Calculated properties

According to transition-state theory on HSE06-D3(BJ)//r²SCAN+rVV10 with a CCSD(T) cluster correction, the etch step (*NH)SiF(CH3)2 + H2O(g) → *NH2 + SiF(CH3)2(OH)(g) (H2O breaking the last Si-N back bond) on α-cristobalite SiO2(101) at a single-silanol coverage of 4.9 groups/nm² (supercell cross-section 1.63 nm²) (remark: r2SCAN+rVV10 missed its lab check on barriers) has a base-10 logarithm of the reaction rate in s⁻¹ per unoccupied site, starting from the gaseous reactant at 1 Torr and 25 °C of -11.6, a base-10 logarithm of the reaction rate in s⁻¹ per unoccupied site, starting from the gaseous reactant at 1 Torr and 250 °C of -5.6, a base-10 logarithm of the reaction rate in s⁻¹ per unoccupied site, starting from the gaseous reactant at 1 Torr and 600 °C of -2.4, a log₁₀ of the surface reaction rate constant k (s⁻¹) from the adsorbed state at 25 °C of -8.4, a log₁₀ of the surface reaction rate constant k (s⁻¹) from the adsorbed state at 250 °C of 0.7 and a log₁₀ of the surface reaction rate constant k (s⁻¹) from the adsorbed state at 600 °C of 5.5.